Computed values

Compound  Symmetry  System  Theory  Remark  Result
Ru(0001) with no preadsorbed species  -  band of the torsion of CH3 bonded to three Ru (one mode per cell) at the reacting site after the step GaMe3 → GaMe2* + Me*, A_cell = 1.0 nm²  r2SCAN+rVV10  not checked against measurements; the product may have lower forms  infrared intensity I⊥ (per cell, field perpendicular to the surface plane) 0.0 km/mol
the aqueous reaction CH3C(O)OOH + SiF3(AsH2) → CH3COOH + SiF3(OAsH2)  -  undissociated molecules at 1 mol/L in pure water, no explicit solvent  ωB97M-V/SMD//B3LYP-D4  checked against only a few measurements  free energy of reaction ΔGr (T = 25 °C) -393.7 kJ/mol; electronic reaction energy ΔE -400.9 kJ/mol
amorphous In-Ga-Zn oxide (In:Ga:Zn = 1:3:6)  -  O atom (neighbours Ga at 1.85 Å (which has 3 O), Zn at 1.96 Å (4 O), In at 2.14 Å (5 O); 3.1 Å from the defect) at an O vacancy holding one H (charge 0; as H on metal; the missing O was bonded to 1 Ga and 3 Zn; nearest metals Zn at 1.6 Å, Ga at 1.8 Å, Zn at 2.2 Å, Zn at 2.7 Å and Zn at 3.5 Å)  LAK on r2SCAN geometries  a learned potential made the glass; this form is never the stable one in HSE06  spin-up minus spin-down s-electron count in the atomic PAW sphere 0.008 electrons; p component of the local spin magnetization in the PAW sphere 0.075 electrons
Ni3Al (trinickel aluminide)  Pm-3m, no. 221  point defect N_i, in 1 bar NH3 + 1 bar H2, provided no compound precipitates  r²SCAN  not checked against measurements; run without spin, though r2SCAN would give the crystal moments  log₁₀ solubility of N (N/host atomic ratio) at 100 °C -5.1; log₁₀ solubility of N (N/host atomic ratio) at 400 °C -2.6
bare (0001)-oriented titanium surface  -  ordered monolayer of the thiol C18H38S (R-SH → RS* + ½ H2, R = octadecyl)  r2SCAN+rVV10 on rev-vdW-DF2 geometries  not checked against measurements; r2SCAN+rVV10's magnetism here may be an artefact; a small difference, which magnifies errors; at one density or more, without spin, though the layer may be magnetic  differential reaction energy per molecule from 3.85 to 4.49 molecules/nm² (negative = favorable) -3.7 eV; differential reaction energy per molecule from 4.49 to 5.39 molecules/nm² (negative = favorable) -4.8 eV
diamond cubic Si  Fd-3m  Pt on Si's site next to S on Si's site, charge -1, spin 1/2, about Cs symmetry, nucleus: Pt with 4 Si at 2.35 to 2.79 Å and 1 S at 2.40 Å, part of the defect and with the most spin  HSE06  transition-metal guests' couplings missed their lab check; this charge is never the stable one; much of the isotropic part may be the PAW potential's error; the orbital term is left out, and may be large  isotropic hyperfine interaction a_iso with platinum-195 -270 MHz
threefold-coordinated Si atom with one dangling bond and three Si neighbours, near the interface between HfSiO4 and Si(001)  -  0.6 Å into the Si from interface 1, the upper (001) face of Si against HfSiO4, total charge 0, reaction: Si• + H2S → Si-SH + H  r²SCAN  one path at one site in one model; a route with other bond changes is lower; the released atom ends up bonded, not free; an end point may not be fully relaxed; more than one step, with one saddle converged; not checked against measurements  apparent activation energy relative to the separated neutral dangling bond and gas-phase H2S 0.97 eV
titanium tantalum nitride TiTaN2  I41/amd, no. 141  point defect Pd_N, alloy with an ordered atomic arrangement  r²SCAN  not checked against measurements  heat of solution of palladium (references: bulk Pd, N2) 6.02 eV
In-Ga-Zn oxide (amorphous, 3:2:1 metal atomic ratio)  -  H atom (neighbours In at 1.94 Å (which has 5 O), In at 2.23 Å (5 O), In at 2.24 Å (5 O); nearest O at 2.61 and 2.65 Å) at an O vacancy holding two H (charge +2; as one H on metal and a hydroxyl; the missing O was bonded to 3 In and 1 Ga; nearest metals In at 2.1 Å, In at 2.2 Å, Ga at 2.4 Å, In at 2.4 Å and Ga at 3.7 Å)  HSE06 on r2SCAN geometries  such values missed their lab check, which had only other elements; a learned potential made the glass  quadrupolar coupling C_Q(²H) 0.021 MHz; electric-field-gradient (EFG) asymmetry η 0.47
protonolysis reaction AlF3 + (CH3)3CNH2 → Al((CH3)3CNH)F2 + HF in the gas phase  -  -  collision-limit rate theory on r2SCAN-D4//ωB97X-D3(BJ)  the same calculation in ωB97M-V missed its lab check on rates; no saddle was found, and the real rate may be far lower; the pair may be trapped as a complex  upper-bound log₁₀[k∞(100 °C)/(cm³ molec⁻¹ s⁻¹)] -21.3; upper-bound log₁₀[k∞(200 °C)/(cm³ molec⁻¹ s⁻¹)] -19.0; upper-bound log₁₀[k∞(300 °C)/(cm³ molec⁻¹ s⁻¹)] -17.5; upper-bound log₁₀[k∞(400 °C)/(cm³ molec⁻¹ s⁻¹)] -16.4
amorphous Ga-Zn oxide (Ga:Zn = 1:2)  -  O atom (bonded to 1 Ga and 3 Zn; 2.86 Å from the defect) at an O vacancy (charge 0; the missing O was bonded to 4 Zn; nearest metals Zn at 1.5 Å, Zn at 1.6 Å, Zn at 1.9 Å, Zn at 2.2 Å and Zn at 3.1 Å)  HSE06 on r2SCAN geometries  such values missed their lab check; a learned potential made the glass  C_Q(¹⁷O) 5.54 MHz
a-GaZnO (Ga:Zn = 2:1)  -  O atom (of a hydroxyl; neighbours Zn at 1.91 Å (which has 4 O), Ga at 2.03 Å (5 O); H at 0.974 Å; 0.97 Å from the defect) at interstitial H (charge +1; as a hydroxyl; nearest metals Zn at 2.4 Å, Zn at 2.5 Å, Ga at 2.6 Å, Zn at 2.7 Å and Ga at 3.0 Å)  HSE06 ΔSCF on r2SCAN geometries  a learned potential made the glass; includes a lasting rearrangement of the glass; without the cell's charged background, about 0.2 eV higher per unit of positive charge  O 1s binding energy relative to the average for oxygen in the defect-free film 0.92 eV
the reaction SiH3CH3* → SiH2CH3* + H* on Ru/Si-terminated CsCl-type RuSi(110) precovered with 2.1 tmm per nm²  -  0.97 nm² cell, tmm: trimethylenemethane  rev-vdW-DF2  -  length of the breaking Si-H bond in the transition state 3.09 Å; magnitude of the imaginary frequency at the transition state in the rigid-slab approximation 331 cm-1; q_ads(TS), net Bader charge -0.07 e; ZPE correction to Ea,fwd -0.05 eV
ZnEt2 adsorbed on bare RuO2(110)  -  coverage 0.85 per nm², reacted: split into ZnC2H5 (on O) and C2H5 (on O), 1 Zn-C bond opened  r2SCAN+rVV10  this method missed its lab check; the slab's magnetism is unchecked; the slab's magnetism is probably much exaggerated; other products may be lower  reactive adsorption energy E_ads vs. gas-phase adsorbate (more negative = stronger binding) -3.45 eV
molybdenite (molybdenum(IV) sulfide)  P63/mmc, no. 194  (V_S + Nb_Mo) complex, 2H polytype, experimental lattice constants, charge state -1  r²SCAN  such values missed their lab check, which had only other elements  Mo 3d binding-energy shift from the defect-free crystal in the initial-state approximation (average of 2 atoms 2.5 Å from the defect center) -0.60 eV; S 2p binding-energy shift from the defect-free crystal in the initial-state approximation (average of 2 atoms 2.5 Å from the defect center) -0.65 eV; initial-state chemical shift of the sulfur 2p binding energy for one atom 2.6 Å from the centre of the defect, referenced to the perfect lattice -0.80 eV; S 2p binding-energy shift from the defect-free crystal in the initial-state approximation (average of 2 atoms 3.3 Å from the defect center) -0.40 eV; Mo 3d binding-energy shift from the defect-free crystal in the initial-state approximation (average of 2 atoms 3.4 Å from the defect center) -0.45 eV; S 2p binding-energy shift from the defect-free crystal in the initial-state approximation (average of 2 atoms 3.4 Å from the defect center) -0.61 eV
densified amorphous SiO2  -  reaction Si-O + H2 → Si-H + H-O of one molecule with one Si-O bond, at one 1.63 Å bond picked as typical, with the attacked Si bonded to 4 O, and the leaving O to 2 Si at an angle of 131° to the bond  PBE0-D3(BJ) on r2SCAN+rVV10 geometries  the glass is a bond-switching model  calculated Γ-point band gap of the cell before the molecule is introduced 8.19 eV; calculated zone-center band gap of the supercell with the intact molecule next to the reaction site 8.26 eV; calculated Eg (supercell, Γ, product state) 7.93 eV
cubic indium sesquioxide  -  point defect Mo_In, charge +1, spin 1, on the In site with 6 O at a mean 2.19 Å, about C2 symmetry, nucleus: In with 6 O at 2.11 to 2.24 Å, 3.85 Å from the atom with the most spin, mean of 2 alike  HSE06  rough, as it's sensitive to the k-mesh; the isotropic part lacks core polarization  smallest-magnitude principal component of the indium-115 hyperfine interaction 9.89 MHz; intermediate-magnitude principal value of the ¹¹⁵In hyperfine tensor 10.4 MHz; ¹¹⁵In HFC tensor principal value of greatest magnitude 11.3 MHz
InGaZnO4  P2/m  N on O's site next to a vacancy of In, Ga and Zn ordered in rows, charge +1, spin 1/2, on the In site with 6 O at a mean 2.19 Å and the O site with 1 Ga and 3 In at a mean 2.15 Å, about C1 symmetry, nucleus: O with 1 N at 1.38 Å, 1 Ga at 2.11 Å and 2 In at 2.42 to 2.44 Å, 1.38 Å from the atom with the most spin  r2SCAN on HSE06 geometries  in a test radical the isotropic part was over 25% off the all-electron value  a_iso(¹⁷O) -20.4 MHz; electron–nuclear dipolar coupling constant T for ¹⁷O (A∥ = A_iso + 2T) -19.1 MHz
SiHCl3* on Ni/Si-terminated NiSi(111) precovered with 7.8 Ni*/nm²  -  lateral cell area: 1.16 nm²  rev-vdW-DF2  an adsorbed state may be short-lived; it may split as it lands  shortest adsorbate-to-substrate Cl–Ni bond distance 2.37 Å; shortest adsorbate-to-substrate Si–Ni bond distance 2.14 Å; shortest adsorbate-to-substrate H–Ni bond distance 1.56 Å; maximum Cl-Si bond length within the adsorbate 2.21 Å; Si-H bond length of the adsorbed species 1.81 Å
(SH + H)/Ge(100)-(2×1) with one pair on every dimer and all pairs oriented alike along the row  -  band of the antisymmetric deformation of CH3 bonded to Si (6 modes per cell) at the reacting site after the step S-H* + SiMe3(NMe2) → S-SiMe3* + HNMe2, A_cell = 1.3 nm²  r2SCAN+rVV10  the product may have lower forms  lowest harmonic frequency in the band 1425 cm-1; harmonic frequency ω of the band's highest-frequency mode 1452 cm-1; harmonic wavenumber for polarization perpendicular to the surface 1438 cm-1; harmonic wavenumber for an electric field parallel to the surface 1433 cm-1
a-InGaO (In:Ga = 1:2)  -  Ga atom (neighbours O at 1.82, 1.88 and 1.98 Å; H at 2.13 Å; nearest metal Ga at 3.06 Å; 1.82 Å from the defect) with the most spin in its sphere at an O vacancy holding one H (charge 0; as H on metal; the missing O was bonded to 1 In and 2 Ga; nearest metals Ga at 1.8 Å, Ga at 1.9 Å, In at 2.5 Å, In at 3.3 Å and Ga at 3.4 Å)  LAK on r2SCAN geometries  not checked against measurements; a learned potential made the glass; the isotropic part lacks core polarization; this form is never the stable one in HSE06  a_iso for ⁶⁹Ga 2361 MHz; smallest-magnitude principal component of the ⁶⁹Ga HFC tensor 2296 MHz; ⁶⁹Ga hyperfine tensor eigenvalue of second-largest magnitude 2297 MHz; ⁶⁹Ga hyperfine tensor eigenvalue of greatest magnitude 2490 MHz
VN (vanadium(III) nitride)  P-6m2, no. 187  vacancy-assisted Na migration, occupying the V lattice site, associated with a missing V atom  optB86b-vdW on r2SCAN geometries  not checked against measurements; a structure wasn't relaxed in its final electronic state; activation energies built on it missed their lab check  migration barrier within the (001) plane 2.63 eV; upper bound on the migration barrier for three-dimensional diffusion 3.02 eV; maximum saddle-point energy of the dopant-moving jumps, with the lowest dopant–vacancy pair as zero 0.53 eV
elementary step Si2H6_ad → 2 SiH3_ad on Mo(321) with a Br precoverage of 6.3 × 10¹⁴ atoms/cm²  -  lateral cell area: 1.11 nm²  r2SCAN+rVV10//rev-vdW-DF2  the same calculation in rev-vdW-DF2 missed its lab check on clean surfaces' barriers; an adsorbed state may be short-lived; it may split as it lands; the barrier may be far too high, as the path may not begin at the reactant's lowest pose; the layer rearranges into a higher form than its reference, and a lower one may exist; only an estimate, as no saddle converged  forward activation barrier from the adsorbed reactant 0.98 eV
gas-phase dissociative ionization e⁻ + Cu(acac)(thf) → Cu(acac)⁺ + THF + 2 e⁻  -  acac: acetylacetonato, thf: tetrahydrofuran  ωB97M-V//ωB97X-D3(BJ)  not checked against measurements; the double hybrid and the other functionals disagree  thermochemical threshold at 0 K 8.61 eV
monoclinic hafnium dioxide  -  (Ta_Hf + Al_Hf) complex, charge +1, spin 1/2, about C1 symmetry, nucleus: Ta with 7 O at 1.95 to 2.24 Å, part of the defect, 4.04 Å from the atom with the most spin  DD-PBE0 on HSE06 geometries  transition-metal guests' couplings missed their lab check; a lower, rearranged state exists; the PAW potential made test molecules' isotropic parts too large; the isotropic part lacks core polarization  isotropic hyperfine coupling constant of ¹⁸¹Ta 0.98 MHz
the gas-phase dissociative ionization e⁻ + La(NEtMe)2(OH) → La(NEtMe)(OH)⁺ + NEtMe + 2 e⁻  -  -  PBE0-D3(BJ)//ωB97X-D3(BJ)  not checked against measurements  thermochemical threshold at 0 K 7.88 eV
aqueous conversion of [Co(C7H4O3)(H2O)4] (octahedral, quartet, ligand bound by 1 carboxyl O and 1 phenolic O) to [Co(C7H4O3)(H2O)5] (octahedral, quartet, ligand bound by 1 carboxyl O)  -  balanced by liquid water; ligand, in any protonation state: salicylate  ωB97M-V/SMD//B3LYP-D4 with no outer waters  not checked against measurements  standard ΔG at 25 °C 33.7 kJ/mol
reaction Hf(NH2)Cp2* → HfCp2(NH)* + H* on Hf/N-terminated HfN(100)  -  -  harmonic transition-state theory on RPBE//rev-vdW-DF2  -  log10 of the forward rate constant in s⁻¹ at 200 °C 2.5; log10 of the forward rate constant in s⁻¹ at 300 °C 4.3; log10 of the forward rate constant in s⁻¹ at 400 °C 5.6
layered hexagonal (held flat) Al0.67Sc0.33N with C on 4.17% of the anion sites and O on 4.17% of the anion sites  -  stress-free, one quasi-random Al32Sc16C2N44O2 cell  r²SCAN  the same calculation in HSE06 missed its lab check  calculated Eg (counting any defect levels) 1.52 eV
4H-carborundum  -  point defect Mo_Si, 4H polytype, charge +1, spin 1/2, on the quasi-cubic site of Si, about Cs symmetry, nucleus: Mo with 4 C at 1.97 to 2.01 Å, part of the defect and with the most spin  HSE06  not checked against measurements  eQV_zz/h for ⁹⁵Mo -5.31 MHz; EFG asymmetry (Vxx − Vyy)/Vzz 0.34
pristine anatase TiO2(101)  -  ordered monolayer of the phosphonic acid C7H9O3P (R-PO(OH)2 → RPO3H* + H*, R = benzyl, H* on a surface anion)  optB88-vdW on rev-vdW-DF2 geometries  not checked against measurements; a small difference, which magnifies errors; at one density or more, protons moved, so the layer isn't quite the equation's product  differential reaction energy per molecule from 2.58 to 3.45 molecules/nm² (negative = favorable) -2.4 eV; differential reaction energy per molecule from 3.45 to 5.17 molecules/nm² (negative = favorable) -1.3 eV
dissociation of WOCl4* into WCl4* and O* on the Si-terminated (112) surface of tetragonal WSi2 precovered with 12.1 O atoms/nm²  -  lateral cell area: 1.24 nm²  RPBE//rev-vdW-DF2  the surface itself rearranges; it may split as it lands; the barrier may be far too high, as the path may not begin at the reactant's lowest pose; the layer rearranges into a higher form than its reference, and a lower one may exist; may include a further rebuilding of the surface  forward activation barrier from the adsorbed reactant 3.19 eV